Simulation summary

crystal  space group  theory  formation energy [eV atom⁻¹]  measured
lizardite Mg3Si2O5(OH)4  P6_3cm  r2SCAN+rVV10  -2.46  Mg3Si2O5(OH)4 (serpentine): formation enthalpy = -1018.8 kcal/mol (single crystal, 298 K)
NiMn2Se5  Cmcm  r2SCAN+rVV10  -0.53  -
RbK3S2  P-4m2  r2SCAN+rVV10  -1.25  -
Ba2GaAl3  Pmm2  r2SCAN  -0.35  -
NaAgGa2Cl8  P-3  r2SCAN+rVV10  -1.38  -
Tb2Mn12P7  P-6  r2SCAN  -0.77  -
ZrP5  P2_1/m  r2SCAN  -0.47  -
AcRhBr  R-3m  r2SCAN+rVV10  -1.40  -